Calculated properties

We ran r2SCAN+rVV10 on the reaction Ru(dmpd)2 → C14H21Ru* + H* (by C-H scission; Ru(dmpd)2 = bis(2,4-dimethylpentadienyl)ruthenium) on clean ruthenium (0001) surface (surface cell area 1.01 nm²) (remark: this method missed its lab check on barriers; crowded by its periodic images) and found that its ΔE‡ relative to the separated reactants is -3.65 eV.